{"formula": "InVBr3", "sg": "Cmcm", "xc": "r2SCAN+rVV10", "computed E_gap [eV]": 1.95}
{"formula": "KPt₂ScO₆", "sg": "Cmcm", "xc": "r²SCAN", "computed E_gap [eV]": 2.33}
{"formula": "ZnCl₂", "sg": "Pa3̄", "xc": "HSE06", "computed E_gap [eV]": 3.61}
{"formula": "RbHgCl₃", "sg": "P6₃/mmc", "xc": "r²SCAN", "computed E_gap [eV]": 2.62}
{"formula": "Ga₂SnTe₃", "sg": "R3m", "xc": "HSE06", "computed E_gap [eV]": 0.64}
{"formula": "NaMnO₂", "sg": "I4̄2d", "xc": "r2SCAN+U", "computed E_gap [eV]": 1.06}
{"formula": "Li5Ag5Cu2Se6", "sg": "C2", "xc": "r²SCAN", "computed E_gap [eV]": 0.20}
{"formula": "BaSiP₂", "sg": "C2/c", "xc": "HSE06", "computed E_gap [eV]": 1.51}
{"formula": "BaCS₃", "sg": "Pnma", "xc": "an optimally tuned hybrid with spin-orbit coupling", "computed E_gap [eV]": 2.73}
{"formula": "Mn₂TlSbTe", "sg": "Cmcm", "xc": "r²SCAN", "computed E_gap [eV]": 0.79}
{"formula": "CaBeZnAs₂", "sg": "P3m1", "xc": "HSE06", "computed E_gap [eV]": 1.28}
{"formula": "Ta₂IrB₃", "sg": "Cmcm", "xc": "PBE", "computed E_gap [eV]": 0.00}